First-principles data

Q: What does RPBE ΔSCF on r2SCAN+rVV10 geometries give for a surface W atom (bonded to 2 O and 10 W, and to O of the adsorbate; 1.1 Å below the adsorbate-free surface's top heavy atom) beside the adsorbed product of the step H2O → OH* + H* (H2O dissociates at a bond to H) on O-covered W(110) (0.50 ML, threefold sites, 2×1) (coverage 0.88 per nm²) (remark: its lab check passed, but had no case like this; the product may have lower forms)?
A: The W 4f7/2 binding energy (referenced to the Fermi level, calibrated to one measured line) is 31.90 eV and the ΔEB(W 4f7/2) relative to the substrate line is 0.51 eV.

Q: What does r2SCAN ΔSCF on r2SCAN+rVV10 geometries give for a W atom (in Cl3OW; bonded to O and 3 Cl, and to O and Ir of the surface) of reacted WOCl4 (split into Cl3OW (on Ir and O) and Cl (on Ir)) on O-covered Ir(111) (0.25 ML, fcc sites, 2×2) (coverage 0.98 per nm²) (remark: its lab check passed, but had no case like this; its calibration, in a metal, may not carry over; other products may be lower; less sure for a transition metal in a compound)?
A: The W 4f7/2 binding energy (referenced to the Fermi level, calibrated to one measured line) is 33.57 eV.

Q: What does PBEsol ΔSCF on r2SCAN+rVV10 geometries give for a W atom (bonded to 6 Cl, and to Rh of the surface) of intact adsorbed WCl6 on bare Rh(111) (coverage 1.01 per nm²) (remark: its lab check passed, but had no case like this; its calibration, in a metal, may not carry over; at best metastable, as a reacted form is lower; less sure for a transition metal in a compound)?
A: The W 4f7/2 binding energy (referenced to the Fermi level, calibrated to one measured line) is 32.43 eV.